DFT results

Compound	Symmetry	Functional	Formation energy [eV per atom]
monoclinic ScGa2Al3N6	C2/m	PBE	-0.86